formula	symmetry	system	functional	remark	result	expt.
Cu6GaSn	P-6m2, No. 187	neutral hydrogen interstitial (H_i), vs. pure elements, 24 atoms/cell	SCAN	doubtful: it includes the strain energy of another functional's geometry	formation energy 0.5 eV	-
HfAl3	C2/m, No. 12	zinc substitutional on aluminum (ZnAl) (site 1 of 3), 1 out of 24	DFT (PBEsol)	-	substitution energy 0.1 eV	-
anatase-type ZrO2	I41/amd	-	DFT (PBEsol)	-	lattice constant a 3.990 Å; lattice constant c 10.62 Å; density 4.840 g/cm³; mean distance to the nearest neighbour 2.061 Å; shortest distance between two atoms 2.061 Å	ZrO2 (phase not stated): density 6.1 g/cm³ (structural zirconia ceramic)
Cs3KAg4Ti2Te8	Amm2, No. 38	-	r2SCAN meta-GGA	-	density 5.110 g/cm³; mean distance to the nearest neighbour 2.952 Å; lattice constant a 15.17 Å; lattice constant b 9.240 Å; lattice constant c 9.209 Å; mean distance from Cs to its 18 nearest neighbours 4.276 Å	-
wurtzite BP	-	neutral boron on the phosphorus site (BP), 36-atom supercell, P-rich conditions	DFT (PBE)	-	formation energy 4.0 eV	-
SnSi3	C2/m	(100) surface, 13.2 Å film, hydrogen-capped	AM05	-	ionization potential 4.5 eV	-
MgZnO2	Pm, No. 6	tin substitutional on magnesium (SnMg) (site 3 of 3), 1 out of 6	SevenNet-l3i5 (machine-learned potential)	-	substitution energy 3.9 eV	-
(11-20)-oriented HfSiC2 surface	P3m1, No. 156	8.3 Å thick film	HSE06@PBE	-	calculated band gap 1.4 eV	-
InGaSe2	-	cadmium substitutional on indium (CdIn) in a sheet, 1 out of 9	DFT (PBEsol)	-	lattice constant a 3.887 Å; height between the outermost atoms 5.109 Å; mean distance from the doped site to its 4 nearest neighbours 2.602 Å; change in area per atom 1.154 %	-
(110)-oriented ScGa surface	Pm-3m, No. 221	4.7 Å thick film	DFT (PBE)	-	work function 3.6 eV	-
(010)-oriented Li3Al2GaO6 surface	C2/m, No. 12	4.3 Å thick film	DFT (PBEsol)	-	electron affinity 3.0 eV	-
HgMg3Zn2S4Se2	Cm, No. 8	-	PET-OMAD-S (machine-learned potential)	-	shear modulus (Hill average) 12.13 GPa; Young's modulus (Hill average) 34.03 GPa; highest zone-centre vibration of the computed cell 355.3 cm⁻¹; energy of mixing from HgZn5S4Se2 and HgMg5S4Se2 in the Cm structure 10.96 meV/atom; Poisson's ratio (Hill average) 0.402; longitudinal speed of sound in a polycrystal 4.216 km/s	-
PdPtS2	P2/m, No. 10	-	DFT (PBE)	doubtful	shear modulus (Hill average) 26.68 GPa; Young's modulus (Hill average) 74.27 GPa; Poisson's ratio (Hill average) 0.392; longitudinal speed of sound in a polycrystal 4.354 km/s; transverse speed of sound in a polycrystal 1.836 km/s; elastic Debye temperature 230.9 K	-
Mo2S3Te	P3m1	Nb substituting for Mo (next to 6 S), 1 in 8	DFT-LDA	doubtful: it includes the strain energy of another functional's geometry	substitution energy -1.0 eV	-
InAlAsSb	R3m, No. 160	neutral indium on the arsenic site (InAs), 28-atom simulation cell	AM05	-	density of states within about 0.4 eV of the Fermi level 0.428 states/eV per atom	-
TaNbAl6	Cmmm, No. 65	tungsten substitutional on niobium (WNb), doped at 1 in 4, biaxially strained by -0.75% in the (010) plane (tetragonal {001})	DFT (PBE)	doubtful: it includes the strain energy of another functional's geometry	substitution energy 1.2 eV	-
YSc3B8	P6/mmm, No. 191	carbon substitutional on boron (CB) (site 1 of 2), 1 out of 16	AM05	-	density of states within about 0.4 eV of the Fermi level 0.300 states/eV per atom	-
In2Ga2AlP5	Cm, No. 8	neutral gallium on the phosphorus site (GaP) (next to 2 Al, 1 Ga and 1 In), vs. pure elements, 30 atoms/cell	DFT-LDA	doubtful: it includes the strain energy of another functional's geometry	formation energy 2.8 eV	-
InSb	Cmc21	Ti substituting for In, under +3.6% of biaxial strain in the (11-20) plane, 6.25% Ti	DFT (PBE)	doubtful: the moment doesn't fit the electron count, so bands are partly filled on this k-mesh	net spin moment of the cell 0.750 μB; largest spin moment on one atom 0.643 μB	-
PtPdSi2	P2_1/m, No. 11	-	DFT-LDA	-	lattice constant a 5.521 Å; lattice constant b 3.553 Å; lattice constant c 5.937 Å; density 10.20 g/cm³; mean distance to the nearest neighbour 2.413 Å; β of the conventional cell 90.12 °	-
HfSnSi2O8	I-4m2, No. 119	boron substitutional on silicon (BSi) (site 1 of 2), 25% B doping	DFT (PBE)	-	calculated widest gap near the Fermi level 2.198 eV; calculated gap between filled and empty levels 0.195 eV	-
(001)-oriented AuBe surface	P2_13, No. 198	11.6 Å thick film	DFT (PBEsol)	-	density of states within about 0.2 eV of the Fermi level 0.212 states/eV per atom	-
AlCu	P-1, No. 2	zinc substitutional on aluminum (ZnAl) (next to 5 Al and 6 Cu), 1 out of 15	DFT (PBEsol)	-	lattice constant a 4.067 Å; lattice constant b 6.312 Å; lattice constant c 6.303 Å; mean distance from the doped site to its 11 nearest neighbours 2.707 Å; change in volume per atom -0.222 %	-
(110)-oriented MnAu2Al surface	Fm-3m, No. 225	4.5 Å thick film	PW91	doubtful: it includes the strain energy of another functional's geometry	surface energy 1.1 J/m²	-